Simulation summary

RPBE predicts that copper substituted for tantalum at the (11-22) twin boundary in WC-structured TaN (one solute atom per 0.84 nm²) (remark: not checked against measurements; the solute relaxes over 1 Å off that site) has an energy change on moving the solute from a substitutional site in bulk TaN to the most stable segregation site of -2.10 eV.